r2SCAN meta-GGA gives the (101) surface plane of Ba$_{2}$Si$_{5}$N$_{8}$ in #31 (remark: may be polar) a surface energy of 1.97 J/m2.
r2SCAN meta-GGA gives the (041) surface plane of Zn$_{16}$TeSe$_{15}$ in #8 a surface energy of 0.37 J/m2.
r2SCAN meta-GGA predicts that the (001) surface of BaCaGe in Pnma has a surface energy of 0.61 J/m2.
r2SCAN meta-GGA predicts that the (100) surface of TaNb6Sb in Pm-3 has a surface energy of 2.22 J/m2.
r²SCAN+rVV10 predicts that the (311) surface plane of VZn$_{6}$ in #225 has a surface energy of 1.46 J/m2.
r2SCAN meta-GGA predicts that the (301) surface plane of Sr$_{3}$Ta$_{4}$O$_{12}$ in #204 has a surface energy of 1.27 J/m2.
DFT (PBEsol) gives the (101) surface plane of Sr$_{2}$Ag$_{2}$Al in #43 a surface energy of 0.73 J/m2.
r2SCAN meta-GGA gives the (100) surface of Co3InN in Pm-3m a surface energy of 1.35 J/m2.
r2SCAN meta-GGA gives the (011) surface plane of tristrontium tungstate in #14 a surface energy of 1.08 J/m2.
r2SCAN meta-GGA predicts that the (100) surface plane of GaAl$_{4}$Sb$_{5}$ in #44 has a surface energy of 0.64 J/m2.
r²SCAN+rVV10 gives the (101) surface plane of TCNE in #14 a surface energy of 0.15 J/m2.
r2SCAN meta-GGA predicts that the (01$\bar{1}$2) surface plane of SnNb(PO$_{4}$)$_{3}$ in #161 (remark: may be polar) has a surface energy of 1.02 J/m2.
r2SCAN meta-GGA predicts that the (114) surface of La3Cu4Sb4 in Immm has a surface energy of 0.77 J/m2.
r2SCAN meta-GGA predicts that the (105) surface plane of YRhGe$_{2}$ in #71 has a surface energy of 1.19 J/m2.
r²SCAN+rVV10 predicts that the (111) surface plane of AsS$_{2}$ in #5 (remark: perhaps lowered by a distortion) has a surface energy of 0.47 J/m2.
r²SCAN+rVV10 predicts that the (100) surface plane of SiAs$_{4}$S$_{8}$ in #216 has a surface energy of 0.26 J/m2.
r²SCAN+rVV10 gives the (102) surface plane of Ag$_{2}$CdZn in #123 a surface energy of 1.14 J/m2.
r2SCAN meta-GGA gives the (10$\bar{1}$1) surface plane of Hf$_{5}$Si$_{3}$N in #193 a surface energy of 2.17 J/m2.
r2SCAN meta-GGA gives the (021) surface plane of Ho$_{2}$Rh$_{3}$Si$_{5}$ in #72 a surface energy of 1.66 J/m2.
r2SCAN meta-GGA gives the (11$\bar{2}$6) surface plane of Co$_{3}$Os$_{4}$ in #166 (remark: perhaps lowered by a distortion) a surface energy of 2.41 J/m2.
r2SCAN meta-GGA gives the (10$\bar{1}$2) surface plane of SrSiTeO$_{6}$ in #149 (remark: may be polar) a surface energy of 1.12 J/m2.
r2SCAN meta-GGA gives the (10-10) surface of Sr3Ga3SbSi2O14 in P321 a surface energy of 1.08 J/m2.
r²SCAN+rVV10 predicts that the (0001) surface plane of Ba$_{2}$PBr in #166 has a surface energy of 0.45 J/m2.
r²SCAN+rVV10 predicts that the (10$\bar{1}$1) surface plane of YGa$_{2}$ in #191 has a surface energy of 1.30 J/m2.
r²SCAN+rVV10 gives the ($\bar{2}$11) surface plane of PtICl in #2 a surface energy of 0.18 J/m2.
r2SCAN meta-GGA predicts that the (110) surface plane of AlGe in #14 has a surface energy of 0.63 J/m2.
r2SCAN meta-GGA predicts that the (111) surface plane of DyCoCd in #63 has a surface energy of 1.20 J/m2.
r2SCAN meta-GGA predicts that the (10$\bar{1}$1) surface plane of Nb$_{2}$PtAl$_{3}$ in #194 has a surface energy of 2.33 J/m2.
r2SCAN meta-GGA gives the (331) surface of Heusler LuPd2In in Fm-3m a surface energy of 1.35 J/m2.
r2SCAN meta-GGA gives the (01-12) surface of Fe7PdSe16 in R-3 a surface energy of 0.66 J/m2.
r2SCAN meta-GGA gives the (11-20) surface of MgAl10O16 in R3m a surface energy of 2.01 J/m2.
r2SCAN meta-GGA predicts that the (011) surface plane of double perovskite Sr$_{2}$CaUO$_{6}$ has a surface energy of 1.09 J/m2.